Calculated properties

Task: estimate the PBEsol (partly with r²SCAN force constants) + T-matrix and Boltzmann transport result for Ca incorporated on the C sublattice in 3C-SiC (F-43m, No. 216) (q = +2, Ca relaxed off-site, no electron–phonon scattering, defect density 1e20 cm⁻³) (remark: the same calculation in r2SCAN missed its lab check on dopants that give free carriers; may not be converged in the phonon mesh; from a small supercell, whose images affect the defect strongly).
Answer: κ_lat at 300 K with the defects modeled as pure mass disorder 322 W/m-K